Calculated properties

[GGA-PBEsol] (0001) face of beta-Si3N4 carrying 6.0 NH2 sites and 6.0 NH sites per nm², band of the N-H stretch of weakly hydrogen-bonded NH bonded to two Si (the higher in wavenumber of 2 such; one mode per cell) at the reacting site before the step N-HfCl3* + NH3 → N-HfCl2(NH2)* + HCl (earlier: HfCl4 binds at N-H and loses Cl as HCl), cell covering 1.5 square nanometres (remark: not checked against measurements; rough, from few k-points): in-plane infrared intensity Ix + Iy per cell = 82 km/mol
[HSE] rock salt magnesium monoxide, Mg-site Ga (GaMg), overall spin moment 1 μB when the defect charge is 0, 0 μB when it is -1 (remark: one charge is never the lowest (negative U); such energies were too low in their lab check): vertical optical ionization energy, electron to the conduction band, initial charge state -1 = 2.53 eV, vertical PL energy, valence band hole captured by the defect at q = -1 = 4.01 eV
[HSE] •N≡Ga3 dangling bond with an added H, near the interface of Si3N4 on polar-face GaN, 1.1 Å into the GaN from its (000-1) nitrogen-face interface with Si3N4 (interface 2) (remark: one site in one model; a lower structure may be missing; not checked against measurements): H binding energy, EF at the valence band top of GaN, reference interstitial H 4.9 Å into GaN, positive when bound = 1.18 eV, binding energy (bound if positive) versus interstitial H at a depth of 4.9 Å in GaN, Fermi energy at mid-gap of GaN = 2.59 eV, E_bind(H) w.r.t. H_i 4.9 Å into GaN, positive if bound, EF at CBM(GaN) = 2.59 eV
[CCSD(T)//ωB97X-D3(BJ)] gas-phase ion-pair formation e⁻ + Te(tBu)Cl → Te(tBu)⁺ + Cl⁻ + e⁻ (remark: not checked against measurements): 0 K thermochemical threshold energy = 7.14 eV